Calculated properties

crystal; symmetry; method; result
CoPdS2; #5; r²SCAN; "ρ 5.27 g/cc; atomization energy per atom 4.12 eV/atom; DOS at EF 0.175 per eV per atom"
Cr4Tc2NiAl2B6; #65; GGA-PBEsol; "ρ 6.83 g/cc; energy relative to competing phases 14 meV per atom; DOS at EF 0.62 per eV per atom"
CuPdO2; #10; r²SCAN+U; "ρ 7.17 g/cc; energy relative to competing phases 37 meV per atom"
Ti2NbO5; #29; r²SCAN+U; ρ 5.07 g/cc
Li5(O2)6; #10; r²SCAN; "ρ 2.21 g/cc; energy relative to competing phases 78 meV per atom; atomization energy per atom 3.28 eV/atom; DOS at EF 0.23 per eV per atom"
NaCaCo2N2; #134; r²SCAN; "ρ 3.99 g/cc; energy relative to competing phases 46 meV per atom; atomization energy per atom 4.06 eV/atom; DOS at EF 0.49 per eV per atom"
Mg3NiO4; I4/mmm; GGA-PBEsol; "ρ 4.43 g/cc; energy relative to competing phases 49 meV per atom"
AlTiSe3; #11; r²SCAN+rVV10; "ρ 4.75 g/cc; energy relative to competing phases 38 meV per atom; atomization energy per atom 4.50 eV/atom; DOS at EF 0.29 per eV per atom"